At the r2SCAN+rVV10 level, the reaction Si-O + NH3 → Si-NH2 + H-O of one molecule with one Si-O bond in fluorinated silicate glass (SiOF) containing 7 at.% F (Si36F8O68 cell) (averaged over 3 representative bonds) (remark: this method missed its lab check on reaction energies; the glass is a bond-switching model) shows a product-state energy with the free molecule plus empty glass as the zero of energy (negative = more stable) of 0.76 eV.
According to r2SCAN on r2SCAN+rVV10 geometries, the reaction Si-O + H2 → Si-H + H-O of one molecule with one Si-O bond in amorphous SiO2 with one OH group per six Si atoms (Si36O75H6 model) (one representative site, d(Si–O) = 1.61 Å, ∠Si–O–Si = 157°, attacked Si bound to 4 O, leaving O to 2 Si) (remark: the same calculation in r2SCAN+rVV10 missed its lab check on reaction energies; the glass is a bond-switching model) has a product-state energy with the free molecule plus empty glass as the zero of energy (negative = more stable) of 1.36 eV.
At the optB88-vdW//rev-vdW-DF2 level, the surface reaction CH3N_ads → CH3_ads + N_ads on RhAl(110), Al/Rh termination (remark: not checked against measurements) shows a reaction energy for separately adsorbed reactants and products of 0.79 eV.
According to r2SCAN+rVV10//rev-vdW-DF2, the reaction CCN* → C2* + N* on Ru(0001) (remark: not checked against measurements) has a reaction energy for separately adsorbed reactants and products of -1.16 eV.
At the r2SCAN+rVV10 level, the reaction Ge-O + H2O → Ge-OH + H-O of one molecule with one Ge-O bond in amorphous-phase GeO2 (local geometry of one site selected for a low transition state: Ge–O 1.75 Å, Ge–O–Ge 126°, 4 O nearest neighbours at the attacked Ge, 2 Ge at the leaving O) (remark: this method missed its lab check on reaction energies; a learned potential made the glass) shows a product-state energy with the free molecule plus empty glass as the zero of energy (negative = more stable) of -0.78 eV.
According to rev-vdW-DF2, the conversion of cyclo[C(CH2CH3)(SiI)CHCHCHCH]* to cyclo[C(CH2CH3)(Si)CHCHCHCH]* + I* over IrSi(011) (Si-terminated, axes chosen so that b < a < c) (remark: not checked against measurements) has a reaction energy for separately adsorbed reactants and products of 0.16 eV.
At the rev-vdW-DF2 level, H–Si bond scission of SiH* to H* + Si* over Rh(211) (remark: not checked against measurements) shows a reaction energy for separately adsorbed reactants and products of -0.36 eV.
At the optB88-vdW//rev-vdW-DF2 level, CN_ad → Cad + N_ad on Al/Ni-terminated NiAl(110) (remark: not checked against measurements) shows a reaction energy for separately adsorbed reactants and products of 0.14 eV.
At the r2SCAN+rVV10 level, the reaction N-H* + PH2(tBu) → N-PH(tBu)* + H2 (PH2(tBu) = (tert-butyl)phosphine) on a-Si2N2O with mixed termination (1.7 NH2 + 3.4 OH + 3.4 NH per nm²) (in-plane cell area 1.18 nm²) (remark: not checked against measurements; its edge-sharing tetrahedra may be unusually reactive; one patch of a glass that a learned potential made; the gaseous product is hardly bound there; the slab has a lower form) shows an energy of the adsorbed products relative to the separated reactants of 0.03 eV.
At the optB88-vdW//rev-vdW-DF2 level, Ti(NH2)Cl2(ads) → TiCl2(ads) + NH2(ads) on mixed-terminated (N/Ti) TiN(100) (remark: this method puts whole depositions too far uphill) shows a reaction energy for separately adsorbed reactants and products of 1.10 eV.
At the rev-vdW-DF2 level, CH3Br(ads) → CH3(ads) + Br(ads) on the Mo(111) surface (remark: not checked against measurements) shows a reaction energy for separately adsorbed reactants and products of -2.38 eV.
According to r2SCAN+rVV10, the reaction NH3(g) → NH2* + H* (dissociative adsorption; NH2 goes to the Ga atom and H to the N atom) at two bonded surface atoms (bare Ga and bare N) on clean GaN(10-10) surface with one substitutional indium atom at the nearest like top-layer site not directly bonded to the reacting site (in-plane supercell area 1.32 nm²) (remark: not checked against measurements) has a ΔE_rxn from the separated reactants to the product of -2.62 eV.
At the rev-vdW-DF2 level, the surface reaction between IrCl(CO)3* and Zn(C2H5)* giving Zn(C2H5)Cl* and Ir(CO)3* on iridium (111) (remark: this method puts whole depositions too far uphill; a bond is so stretched that an adsorbate may be little more than its pieces) shows a reaction energy for separately adsorbed reactants and products of 0.04 eV.
According to RPBE//rev-vdW-DF2, the reaction CoCl2* + BH2* → CoCl* + BH2Cl* on Co(0001) (remark: this method puts whole depositions too far uphill) has a reaction energy for separately adsorbed reactants and products of 0.03 eV.
At the HSE06-D3(BJ)//r2SCAN+rVV10 level, the reaction NH2* + BuPO3H2 → O2P(OH)Bu* + NH3 (BuPO3H2 = butylphosphonic acid) on AlN(0001), with NH2 on three in four of the top Al atoms and NH3 on the rest (1.00 nm² cell) (remark: not checked against measurements; the polar slab has an unscreened field) shows an E(separated products) − E(separated reactants) of -1.21 eV.
At the HSE06-D3(BJ)//r2SCAN+rVV10 level, the reaction O-H* + Ru(C6H6)(chd) → O-Ru(C6H6)(chd·H)* (Ru(C6H6)(chd) = (benzene)(1,3-cyclohexadiene)ruthenium) on methylated amorphous SiO2 (a model of SiOCH), with 2.8 Si-CH3 and 1.4 OH per nm² (1.45 nm² cell) (remark: not checked against measurements; one patch of a glass that a learned potential made; the slab may have a lower form) shows an energy of the adsorbed products relative to the separated reactants of -0.70 eV.
At the HSE06-D3(BJ)//r2SCAN+rVV10 level, the reaction CH3* + H* → CH2* + H2(g) (elimination from an adsorbed fragment; the group's H leaves with the other site's H) at two neighbouring top atoms (Ga-CH3 and Ga-H) on (0001) surface of GaN, hydrogen-terminated away from the reaction site (three out of four top-layer atoms carry H, 1.05 nm² simulation cell) (remark: not checked against measurements) shows an energy of reaction to the separated products of 2.06 eV, a ΔEr at the best site identified, products at infinite separation of 1.93 eV, a ΔE(ads. products), pre-desorption reaction energy of 1.91 eV and an energy of desorption of the gaseous product of 0.15 eV.
At the RPBE//rev-vdW-DF2 level, the reaction SiH2I* → SiHI* + H* on Si-terminated hexagonal MoSi2(10-11) (remark: not checked against measurements; the surface itself rearranges) shows a reaction energy for separately adsorbed reactants and products of -0.47 eV.
According to HSE06-D3(BJ)//r2SCAN+rVV10, the reaction [C5H7O2]* + Ru(tmm)(CO)3 → [C5H7O2]Ru(tmm)(CO)2* + CO (Ru(tmm)(CO)3 = tricarbonyl(trimethylenemethane)ruthenium) at a full inhibitor layer of acetylacetone (enol) (bound by Hacac + OH* → C5H7O2* + H2O; 2.8 per nm²), less one molecule per cell, on native cobalt oxide, modelled as wurtzite CoO(0001) with 5.7 bridging OH/nm² (in-plane cell area 1.40 nm²) (remark: not checked against measurements; other bonds change too) has an energy of the adsorbed products relative to the separated reactants of 1.48 eV and an E(separated products) − E(separated reactants) of 1.68 eV.
At the optB88-vdW//rev-vdW-DF2 level, CH3CH(ads) → CH3C(ads) + H(ads) on Si-terminated RhSi(011) (MnP type, axes b < a < c) (remark: not checked against measurements) shows a reaction energy for separately adsorbed reactants and products of 0.81 eV.
According to rev-vdW-DF2//r2SCAN+rVV10, the reaction O-H* + SiH3(NiPr2) → O-SiH3* + HNiPr2 (first ligand exchange) on amorphous InGaZnO4 surface with an OH density of 6.9 nm⁻² (in-plane supercell area 1.16 nm²) (remark: not checked against measurements; one patch of a glass that a learned potential made; the by-product is still bonded) has a reaction energy ΔE, separated reactants → adsorbed products (before desorption) of -0.97 eV and an energy of desorption of the gaseous product of 0.27 eV.
According to optB88-vdW//r2SCAN+rVV10, the reaction O-H* + Hf(NMe2)4 → O-Hf(NMe2)3* + HNMe2 (with further changes of bonds; Hf(NMe2)4 = tetrakis(dimethylamido)hafnium) on native oxide of tungsten, modeled as amorphous WO3 with 4.1 OH per nm² (in-plane cell area 1.46 nm²) (remark: not checked against measurements; includes a surface proton's move; one patch of a glass that a learned potential made; other bonds change too) has an E(separated products) − E(separated reactants) of -3.47 eV.
At the optB88-vdW//rev-vdW-DF2 level, Ir(CO)* → Ir* + CO* on the Al/Ir-terminated (110) surface of IrAl (remark: this method puts whole depositions too far uphill) shows a reaction energy for separately adsorbed reactants and products of 0.18 eV.
According to RPBE//rev-vdW-DF2, cleavage of AlH(CH3)2F* into AlH(CH3)F* and CH3* on γ-TiAl(110) terminated by Al (remark: this method puts whole depositions too far uphill) has a reaction energy for separately adsorbed reactants and products of 0.17 eV.
At the r2SCAN+rVV10 level, the reaction [C6H5N]H* + Mo(NMe2)4 → [C6H5N]Mo(NMe2)3* + HNMe2 (Mo(NMe2)4 = tetrakis(dimethylamido)molybdenum) at a full inhibitor layer of aniline (bound by aniline + OH* → C6H6N* + H2O; 4.5 per nm²), less one molecule per cell, on amorphous Al2O3 surface with an OH density of 7.2 nm⁻² (in-plane cell area 1.11 nm²) (remark: not checked against measurements; one patch of a glass that a learned potential made; the separated products may be too high; the slab has a lower form) shows an E(separated products) − E(separated reactants) of 1.15 eV.
According to r2SCAN on r2SCAN+rVV10 geometries, the reaction Si-C + H2O → Si-OH + H-C of one molecule with one Si-C bond in amorphous hydrogenated silicon carbonitride (a-SiCN:H) containing 39 at.% hydrogen (Si36N22C28H54 model) (averaged over 3 representative bonds) (remark: the same calculation in r2SCAN+rVV10 missed its lab check on reaction energies; the glass is a bond-switching model) has a product-state energy with the free molecule plus empty glass as the zero of energy (negative = more stable) of 0.73 eV.
According to rev-vdW-DF2//r2SCAN+rVV10, the reaction Ge (second layer) + Si (top layer) → Ge (top layer) + Si (second layer) (direct exchange between the top two layers; the two bonded atoms swap places directly, with no adatom or vacancy to help) on clean silicon (001) 2×1 surface under an equibiaxial in-plane strain of +1.5% (in-plane supercell area 2.44 nm²) (remark: not checked against measurements; a bare dimer is flat rather than buckled in some state; on this stretched face a flat dimer may be lower) has an energy of the products relative to the reactants of -0.35 eV.
According to optB88-vdW//r2SCAN+rVV10, the reaction C3H9Si* + H2O → C3H10OSi + H* at a full inhibitor layer of (dimethylamino)trimethylsilane (bound by SiMe3(NMe2) + H* → SiC3H9* + C2H7N; 2.7 per nm²) on a-MoO3 surface (4.1 OH nm⁻²) representing the native oxide of molybdenum (in-plane cell area 1.46 nm²) (remark: r2SCAN+rVV10 missed its lab check on layers' densities and losses; one patch of a glass that a learned potential made) has an energy of the adsorbed products relative to the separated reactants of -0.30 eV, an E(separated products) − E(separated reactants) of 0.56 eV and an energy required to desorb the gaseous product of 0.86 eV.
According to HSE06-D3(BJ)//r2SCAN+rVV10, the reaction O-H* + HfCp2Cl2 → O-Hf(C5H5)Cl2* + CpH (HfCp2Cl2 = dichlorobis(cyclopentadienyl)hafnium) at a full inhibitor layer of (dimethylamino)trimethylsilane (bound by SiMe3(NMe2) + H* → SiC3H9* + C2H7N; 2.5 per nm²), less one molecule per cell, on amorphous HfO2 surface with an OH density of 6.7 nm⁻² (in-plane cell area 1.19 nm²) (remark: not checked against measurements; one patch of a glass that a learned potential made; other bonds change too) has an energy of the adsorbed products relative to the separated reactants of -0.10 eV and an E(separated products) − E(separated reactants) of -0.57 eV.
At the RPBE//rev-vdW-DF2 level, the reaction C2H2* → CHC* + H* on Si-terminated Mo5Si3(110) (remark: not checked against measurements) shows a reaction energy for separately adsorbed reactants and products of 0.55 eV.
According to rev-vdW-DF2, the reaction Mo((CH3)3CN)2(N(CH3)2)(NH)* → Mo((CH3)3CN)2(N(CH3)2)* + NH* on Mo/N-terminated β-Mo2N(001) (remark: this method puts whole depositions too far uphill; the program warned about an electronic state) has a reaction energy for separately adsorbed reactants and products of 0.01 eV.
At the r2SCAN+rVV10 level, the reaction Si-O + HF → Si-F + H-O of one molecule with one Si-O bond in organosilicate glass (SiCOH) with 25% of its bridges as Si-CH2-Si (Si32C16O48H32 model) (one representative site, d(Si–O) = 1.63 Å, ∠Si–O–Si = 128°, attacked Si bound to 4 O, leaving O to 2 Si) (remark: this method missed its lab check on reaction energies; the glass is a bond-switching model) shows a product-state energy with the free molecule plus empty glass as the zero of energy (negative = more stable) of 0.32 eV.